Calculated properties

Crystal & Space group & System & Functional & Remark & Substitution energy [eV] \\
\hline
Ni$_2$TiTe$_3$ & P2$_1$/m & Nb$_\text{Ti}$, substituted fraction x = 1/4 & DFT-HSE06 & doubtful: it includes the strain energy of another functional's geometry & 0.41 \\
AgPtZrMg & F$\bar{4}$3m & Hf$_\text{Zr}$, substituted fraction x = 1/8 & BEEF-vdW & doubtful: it includes the strain energy of another functional's geometry & 0.07 \\
Pt$_9$ZrMg$_2$ & P4/mmm & Ni$_\text{Pt}$ (site 1 of 4), substituted fraction x = 1/18 & MACE-MPA-0 (machine-learned potential) & - & 0.57 \\
ScY$_3$O & R$\bar{3}$m & Cl$_\text{O}$, substituted fraction x = 1/7 & DFT-r2SCAN & doubtful & 3.03 \\
Ti$_2$La$_2$SiO$_9$ & C2/m & Ca$_\text{La}$ (19-fold site), substituted fraction x = 1/4 & DFT-r2SCAN & doubtful: it includes the strain energy of another functional's geometry & 4.17 \\
SnLa$_2$I$_2$ & R$\bar{3}$m & Y$_\text{La}$, substituted fraction x = 1/14 & vdW-DF-cx & doubtful: it includes the strain energy of another functional's geometry & 0.08 \\
Y$_3$SbO$_7$ & Cmcm & Ge$_\text{Sb}$, substituted fraction x = 1/4 & DFT (LDA) & doubtful: it includes the strain energy of another functional's geometry & 0.17 \\
Sb$_2$SeTe$_2$ & P$\bar{1}$ & As$_\text{Se}$ (6-fold site), substituted fraction x = 1/6 & DFT (LDA) & - & 0.92 \\
GaMn$_2$InO$_6$ & R3 & Cl$_\text{O}$ (3-fold site), substituted fraction x = 1/24 & r²SCAN+rVV10 & - & 2.97 \\
PbLi$_2$F$_6$ & R3 & Mn$_\text{Li}$ (site 1 of 2), substituted fraction x = 1/8 & DFT-PBEsol & - & 0.79 \\
chalcopyrite ZnSnP2 & I-42d & Zr substituting for Sn, 1 in 8 & DFT-PBEsol & - & -0.61 \\
Ga3VO7 & R3m & Cd substituting for Ga, 1 in 9 & DFT-r2SCAN & - & 4.04 \\